Simulation summary

We ran transition-state theory on optB88-vdW//r²SCAN+rVV10 on bis(1-dimethylamino-2-propoxo)copper adsorbed on a full inhibitor layer of (dimethylamino)trimethylsilane (bound by SiMe3(NMe2) + H* → SiC3H9* + C2H7N; 2.8 per nm²) on a-SiO₂ with a surface OH coverage of 4.1 per nm² (10 Pa gas pressure, 1.45 nm² cell) (remark: not checked against measurements; crowded by its periodic images; one patch of a glass that a learned potential made; the slab has a lower form; with estimated vibrations) and found that its log10 of the equilibrium fractional coverage by the intact molecule, ignoring reactions (250 °C) is -6.3.
When tetrakis(dimethylamido)hafnium adsorbed on a full inhibitor layer of tris(dimethylamino)(methyl)silane (bound by SiMe(NMe2)3 → SiC5H15N2* + C2H6N*; 1.3 per nm²) on bare W(110) (1.48 nm² cell, gas at 10 Pa) is calculated with transition-state theory on rev-vdW-DF2//r²SCAN+rVV10 (remark: not checked against measurements; the inhibitors move aside, over an unknown barrier; with estimated vibrations), the log10 of the equilibrium fractional coverage by the intact molecule, ignoring reactions (250 °C) is -8.4.
We ran transition-state theory on r²SCAN+rVV10 on bis(ethylcyclopentadienyl)ruthenium adsorbed on a full inhibitor layer of p-toluidine (bound by toluidine → C7H8N* + ½ H2; 4.0 per nm²) on bare Cu(111) surface (10 Pa gas pressure, 1.48 nm² cell) (remark: not checked against measurements; with estimated vibrations) and found that its log10 of the equilibrium fractional coverage by the intact molecule, ignoring reactions (250 °C) is -9.1.
We ran transition-state theory on optB88-vdW//r²SCAN+rVV10 on MoCl5 adsorbed on a full inhibitor layer of aniline (bound by aniline → aniline*; 1.3 per nm²), less one molecule per cell, on bare Ir(111) surface (10 Pa gas pressure, 1.59 nm² cell) (remark: not checked against measurements; with estimated vibrations) and found that its log10 of the equilibrium fractional coverage by the intact molecule, ignoring reactions (400 °C) is 0.0.